* CuAl (#59), (001) facet, slab thickness = 20.7 Å: PBE surface energy 1.27 J/m2
* ordered In0.5Ga0.5Te, Ge_Ga center in a sheet, 11.1% Ge-doped: LDA (remark: doubtful) work function 4.72 eV
* NbHfO4 (#141): PBEsol calculated band gap 0.00 eV
* GeBi2Te4 (#160): r2SCAN+rVV10 lattice constant a 4.316 Å, lattice constant c 42.47 Å
* Sn4S3Se5 (Pm), sheet, 2 layers: HSE03 calculated band gap 1.29 eV
* ordered Sn0.8Ge0.2Se0.2Te0.8 (#160), (11-20) facet, slab thickness = 4.3 Å: AM05 electron affinity 3.68 eV
* PtSnS2Se2 (#10): r2SCAN+D3(BJ) mean electron effective mass 0.57 m_e
* HfSn2Se6 (C2/m): PBE+D3(BJ) lattice constant a 13.96 Å, lattice constant b 3.795 Å, lattice constant c 8.844 Å, density 6.480 g/cm³, mean distance to the nearest neighbour 2.698 Å, β of the conventional cell 103.3 °